Computed values

When a sheet of Sn3GeSe8 (space group P-3m1) (2 layers) is calculated with r2SCAN+D3(BJ), the E_vac − E_CBM is 5.63 eV.
When a ZnMgO2(11-20) slab (space group #160) (4.9 Å thick film) is calculated with hybrid DFT (HSE06), the E_vac − E_CBM is 2.92 eV.
When the (010) surface of Pb2Bi2Te5 (space group Cm) (9.5 Å film) is calculated with DFT (PBEsol), the E_vac − E_CBM is 4.53 eV.
We ran rev-vdW-DF2 on a sheet of CdCl2-type CoCl2 (space group R-3m) (4 layers) and found that its E_vac − E_CBM is 6.28 eV.
When a 2D form of ZnPS3 (space group #12) (thickness 1 layer) is calculated with PBE+D3(BJ), the E_vac − E_CBM is 3.79 eV.
When a ZnHgTe2(11-20) slab (space group #160) (8.9 Å thick film) is calculated with DFT (PBEsol), the E_vac − E_CBM is 4.00 eV.
When a 2D form of aluminum trichloride is calculated with DFT (PBE), the E_vac − E_CBM is 2.47 eV.
We ran DFT (PBEsol) on a neutral Al vacancy (4-fold site) in a sheet of H2Al2SO3 (32-site supercell) and found that its E_vac − E_CBM is 5.61 eV.
We ran DFT (PBEsol) on a niobia(010) slab (space group #59) (19.3 Å thick film) and found that its E_vac − E_CBM is 4.72 eV. When Nb2O5 (phase not stated) is measured, the electron affinity is 4.25 eV (from conduction band minimum versus vacuum).
When an Al2InAs3(010) slab (space group #44) (6.2 Å thick film) is calculated with PBEsol+D3(BJ), the E_vac − E_CBM is 5.01 eV.
We ran DFT (PBE) on a 2D form of boron nitride and found that its E_vac − E_CBM is 1.21 eV.
We ran PBEsol+D3 on an In3PAsSb(010) slab (space group #8) (8.7 Å thick film) and found that its E_vac − E_CBM is 3.93 eV.
We ran DFT (PBEsol) on an aluminium niobate(010) slab (space group #60) (16.9 Å thick film) and found that its E_vac − E_CBM is 4.15 eV.
When an AlFeF5(100) slab (space group #71) (5.4 Å thick film) is calculated with DFT (PBE), the E_vac − E_CBM is 4.57 eV.
When a sheet of InS (space group C2/m) (3 layers) is calculated with PBE+D3(BJ), the E_vac − E_CBM is 3.96 eV.
When a wurtzite aluminium phosphide(11-20) slab (space group #186) (9.7 Å thick film) is calculated with DFT (PBEsol), the E_vac − E_CBM is 4.01 eV.
We ran HSEsol on a β-trisilicon tetranitride(0001) slab (space group #176) (7.3 Å thick film) and found that its E_vac − E_CBM is 3.51 eV. When Si3N4 (amorphous) is measured, the electron affinity is 2.1 eV.
We ran rSCAN on a 2D form of Ge2BiSb3Te8 (space group #6) (thickness 1 layer) (remark: doubtful) and found that its E_vac − E_CBM is 4.77 eV.
We ran DFT (PBE) on a 2D form of MoAsF (space group #160) (thickness 1 layer) (remark: doubtful) and found that its E_vac − E_CBM is 4.56 eV.
We ran DFT (r2SCAN) on an AlInN2(11-20) slab (space group #160) (6.6 Å thick film) and found that its E_vac − E_CBM is 4.09 eV.
We ran PBE+rVV10L on a 2D form of Ge2SSe (space group #26) (4L) (remark: doubtful) and found that its E_vac − E_CBM is 3.50 eV.
When a tetragonal hafnium dioxide(100) slab (9.0 Å thick film) is calculated with DFT-LDA, the E_vac − E_CBM is 2.20 eV. Measurements on HfO2 (phase not stated) find an electron affinity of 2.7 eV.
When an AlGaAs2(11-20) slab (space group #156) (6.0 Å thick film) is calculated with PBE+D4, the E_vac − E_CBM is 4.52 eV.
When the (001) surface of NaSbO2 (space group C2/c) (10.9 Å film) is calculated with TPSS, the E_vac − E_CBM is 2.94 eV.